Computed values

At the PBE0-D3(BJ)/SMD//B3LYP-D4 with no outer waters level, the aqueous conversion of [Ni(C2H4NO2)3]⁻ (octahedral, triplet, ligand bound by 3 amine N and 3 carboxyl O) to [Ni(C2H4NO2)3(H2O)]⁻ (octahedral, triplet, ligand bound by 3 amine N and 2 carboxyl O) (balanced by liquid water; ligand, in any protonation state: glycinate) (remark: not checked against measurements) shows a standard Gibbs energy change at 25 °C of 22.5 kJ mol⁻¹.

According to r2SCAN-D4/SMD//B3LYP-D4 with no outer waters, the aqueous conversion of [Ca(C4H5O6)(H2O)7]⁺ (square antiprismatic, singlet, ligand bound by 1 carboxyl O, protonated at alcohol O ×2 and carboxyl O) to [Ca(C4H5O6)(H2O)6]⁺ (capped trigonal prismatic, singlet, ligand bound by 1 carboxyl O, protonated at alcohol O ×2 and carboxyl O) (balanced by liquid water; ligand, in any protonation state: L-tartrate) (remark: not checked against measurements) has a standard Gibbs energy change at 25 °C of -1.6 kJ mol⁻¹.

According to PBE0-D3(BJ)/SMD//B3LYP-D4 with no outer waters, the aqueous conversion of [Cu(C8H4O4)(H2O)2]⁻ (T-shaped, singlet, ligand bound by 1 carboxyl O) to [Cu(C8H4O4)(H2O)]⁻ (linear, singlet, ligand bound by 1 carboxyl O) (balanced by liquid water; ligand, in any protonation state: phthalate) (remark: not checked against measurements) has a standard Gibbs energy change at 25 °C of -4.5 kJ mol⁻¹.

According to LC-ωPBE-D3(BJ)/SMD//B3LYP-D4 with no outer waters, the aqueous conversion of [Mo(C6H6O7)(OH)2(H2O)] (distorted octahedral, triplet, ligand bound by 1 alcohol OH and 2 carboxyl O, protonated at carboxyl O and coordinated alcohol O) to [MoO(C6H6O7)(H2O)3] (octahedral, singlet, ligand bound by 1 alcohol O and 1 carboxyl O, protonated at carboxyl O ×2) (balanced by liquid water; ligand, in any protonation state: citrate) (remark: not checked against measurements) has a standard Gibbs energy change at 25 °C of 23.7 kJ mol⁻¹.

At the r2SCAN-D4/SMD//B3LYP-D4 with no outer waters level, the aqueous conversion of [BiBr(H2O)7]²⁺ (dodecahedral, singlet) to [BiBr(H2O)5]²⁺ (pentagonal pyramidal, singlet) (balanced by liquid water) (remark: not checked against measurements) shows a standard Gibbs energy change at 25 °C of 15.2 kJ mol⁻¹.

According to LC-ωPBE-D3(BJ)/SMD//B3LYP-D4 with no outer waters, the aqueous conversion of [Cd(C2H5O7P2)(H2O)4]⁻ (octahedral, singlet, ligand bound by 2 phosphoryl O, protonated at alcohol O and phosphoryl O) to [Cd(C2H5O7P2)(H2O)3]⁻ (trigonal bipyramidal, singlet, ligand bound by 2 phosphoryl O, protonated at alcohol O and phosphoryl O) (balanced by liquid water; ligand, in any protonation state: 1-hydroxyethane-1,1-diphosphonate) (remark: not checked against measurements) has a standard Gibbs energy change at 25 °C of 7.4 kJ mol⁻¹.

At the PBE0-D3(BJ)/SMD//B3LYP-D4 with no outer waters level, the aqueous conversion of [Mn(C2H7O7P2)(H2O)4]⁺ (octahedral, sextet, ligand bound by 2 phosphoryl O, protonated at alcohol O and phosphoryl O ×3) to [Mn(C2H7O7P2)(H2O)3]⁺ (octahedral, sextet, ligand bound by 1 alcohol OH and 2 phosphoryl O, protonated at coordinated alcohol O and phosphoryl O ×3) (balanced by liquid water; ligand, in any protonation state: 1-hydroxyethane-1,1-diphosphonate) (remark: not checked against measurements) shows a standard Gibbs energy change at 25 °C of 6.7 kJ mol⁻¹.

At the r2SCAN-D4/SMD//B3LYP-D4 with no outer waters level, the aqueous conversion of [Cu(NH3)4(H2O)]³⁺ (square pyramidal, singlet) to [Cu(NH3)4(H2O)2]³⁺ (octahedral, singlet) (equation balanced using liquid H2O) (remark: not checked against measurements) shows a standard Gibbs energy change at 25 °C of -6.2 kJ mol⁻¹.

At the ωB97M-V/SMD//B3LYP-D4 with no outer waters level, the aqueous conversion of [RuO(C2O4)(H2O)3] (octahedral, triplet, ligand bound by 2 carboxyl O) to [Ru(C2O4)(OH)2(H2O)2] (octahedral, singlet, ligand bound by 2 carboxyl O) (balanced by liquid water; ligand, in any protonation state: oxalate) (remark: not checked against measurements) shows a standard Gibbs energy change at 25 °C of 20.9 kJ mol⁻¹.

At the ωB97M-V/SMD//B3LYP-D4 with 12 explicit outer waters and a learned potential's vibrations level, the aqueous conversion of [Co(NO3)3(H2O)3]⁻ (octahedral, quartet, ligand bound by 3 O) to [Co(NO3)3(H2O)]⁻ (tetrahedral, quartet, ligand bound by 3 O) (balanced by liquid water; ligand, in any protonation state: nitrate) (remark: not checked against measurements; unsure by about 10 kJ/mol) shows a standard Gibbs energy change at 25 °C of 33.0 kJ mol⁻¹.

According to r2SCAN-D4/SMD//B3LYP-D4 with no outer waters, the aqueous conversion of [Ga(C6H6NO6)(H2O)2] (octahedral, singlet, ligand bound by 1 amine N and 3 carboxyl O) to [Ga(C6H6NO6)(H2O)] (trigonal bipyramidal, singlet, ligand bound by 1 amine N and 3 carboxyl O) (balanced by liquid water; ligand, in any protonation state: nitrilotriacetate) (remark: not checked against measurements) has a standard Gibbs energy change at 25 °C of 15.0 kJ mol⁻¹.

At the ωB97M-V/SMD//B3LYP-D4 with no outer waters level, the aqueous conversion of [MoO3(C7H4O3)(H2O)]²⁻ (distorted octahedral, singlet, ligand bound by 1 carboxyl O and 1 phenolic O) to [MoO3(C7H4O3)]²⁻ (trigonal bipyramidal, singlet, ligand bound by 1 carboxyl O and 1 phenolic O) (balanced by liquid water; ligand, in any protonation state: salicylate) (remark: not checked against measurements) shows a standard Gibbs energy change at 25 °C of -11.6 kJ mol⁻¹.

At the r2SCAN-D4/SMD//B3LYP-D4 with no outer waters level, the aqueous conversion of [Te(HO2)(OH)3] (seesaw, singlet, ligand bound by 1 O, protonated at O) to [TeO(HO2)(OH)] (trigonal pyramidal, singlet, ligand bound by 1 O, protonated at O) (balanced by liquid water; ligand, in any protonation state: peroxide) (remark: not checked against measurements) shows a standard Gibbs energy change at 25 °C of 4.7 kJ mol⁻¹.